According to r²SCANh, SrMg₅Zn₁₂N₁₂ in P-31m, no. 162 has a net moment of 0.00 μB/atom.